Calculated properties

We ran r²SCAN on a-Ta52Ni48 (at.%) (remark: a learned potential made the glass) and found that its Young's modulus (Y) is 134.205 GPa.

When a-Cu60Al24Zr16 (at.%) is calculated with r²SCAN (remark: a learned potential made the glass; the density missed its lab check), the Young's modulus (Y) is 96.231 GPa, the mean coordination by solid-angle shells is 12.090 and the mean bond length by solid-angle shells is 2.712 Å.

When a-Fe57Nb16B27 (at.%) is calculated with r²SCAN (remark: a learned potential made the glass; the density missed its lab check), the Young's modulus (Y) is 168.861 GPa, the mean coordination by solid-angle shells is 11.885 and the mean bond length by solid-angle shells is 2.497 Å.

When a-Ni48Mo22Si21P9 (at.%) is calculated with r²SCAN (remark: a learned potential made the glass), the Young's modulus (Y) is 153.299 GPa.

When a-Zr67Ta15Cu8Si10 (at.%) is calculated with r²SCAN (remark: a learned potential made the glass), the Young's modulus (Y) is 77.001 GPa.

We ran r²SCAN on amorphous Zr60Ta40 (remark: a learned potential made the glass) and found that its Young's modulus (Y) is 65.577 GPa.

We ran r²SCAN on a-Fe62Zr10Si20B8 (at.%) (remark: a learned potential made the glass; the density missed its lab check) and found that its Young's modulus (Y) is 136.086 GPa, its mean coordination by solid-angle shells is 11.973 and its mean bond length by solid-angle shells is 2.597 Å.

When a-Fe71Ta17B12 (at.%) is calculated with r²SCAN (remark: a learned potential made the glass; the density missed its lab check), the Young's modulus (Y) is 148.817 GPa, the mean coordination by solid-angle shells is 12.365 and the mean bond length by solid-angle shells is 2.591 Å.

When a-Ni69Nb24W7 (at.%) is calculated with r²SCAN (remark: a learned potential made the glass; the density missed its lab check), the Young's modulus (Y) is 130.682 GPa, the mean coordination by solid-angle shells is 12.110 and the mean bond length by solid-angle shells is 2.609 Å.

When a-Cu67Zr33 (at.%) is calculated with r²SCAN (remark: a learned potential made the glass; the density missed its lab check), the Young's modulus (Y) is 73.826 GPa, the mean coordination by solid-angle shells is 11.967 and the mean bond length by solid-angle shells is 2.773 Å.

We ran r²SCAN on a-Fe83P17 (at.%) (remark: a learned potential made the glass) and found that its Young's modulus (Y) is 116.839 GPa.

We ran r²SCAN on a-Co72B28 (at.%) (remark: a learned potential made the glass) and found that its Young's modulus (Y) is 179.041 GPa.

When a-Zr56Cu37Al7 (at.%) is calculated with r²SCAN (remark: a learned potential made the glass), the Young's modulus (Y) is 68.404 GPa.

When a-Ni70Ca15Si15 (at.%) is calculated with r²SCAN (remark: a learned potential made the glass; the density missed its lab check), the Young's modulus (Y) is 91.805 GPa, the mean coordination by solid-angle shells is 11.617 and the mean bond length by solid-angle shells is 2.638 Å.

We ran r²SCAN on a-Zr73Al27 (at.%) (remark: a learned potential made the glass) and found that its Young's modulus (Y) is 83.295 GPa.

When a-Zr61Ta25Cu14 (at.%) is calculated with r²SCAN (remark: a learned potential made the glass), the Young's modulus (Y) is 65.464 GPa.

When amorphous Zr59Ta34Ni7 is calculated with r²SCAN (remark: a learned potential made the glass), the Young's modulus (Y) is 63.537 GPa.

We ran r²SCAN on orthorhombic V5Mn6Ga (Immm, #71) and found that its Young's modulus (Y) is 177 GPa and its universal elastic anisotropy index is 0.59.

We ran r²SCAN on a-Fe56Ga9B35 (at.%) (remark: a learned potential made the glass; the density missed its lab check) and found that its Young's modulus (Y) is 171.259 GPa.

We ran r²SCAN on a-Ca45Ni22Zr20B13 (at.%) (remark: a learned potential made the glass; the density missed its lab check) and found that its Young's modulus (Y) is 27.620 GPa, its mean coordination by solid-angle shells is 11.483 and its mean bond length by solid-angle shells is 3.217 Å.

When a-Fe65Zr15B20 (at.%) is calculated with r²SCAN (remark: a learned potential made the glass; the density missed its lab check), the Young's modulus (Y) is 138.883 GPa, the mean coordination by solid-angle shells is 11.875 and the mean bond length by solid-angle shells is 2.568 Å.

When amorphous Fe61Co16B12Si11 is calculated with r²SCAN (remark: a learned potential made the glass), the Young's modulus (Y) is 146.025 GPa.

We ran r²SCAN on a-Fe64Zr17Si19 (at.%) (remark: a learned potential made the glass; the density missed its lab check) and found that its Young's modulus (Y) is 131.319 GPa, its mean coordination by solid-angle shells is 12.280 and its mean bond length by solid-angle shells is 2.679 Å.

When amorphous Fe59B35Ta6 is calculated with r²SCAN (remark: a learned potential made the glass; the density missed its lab check), the Young's modulus (Y) is 207.311 GPa, the mean coordination by solid-angle shells is 11.710 and the mean bond length by solid-angle shells is 2.405 Å.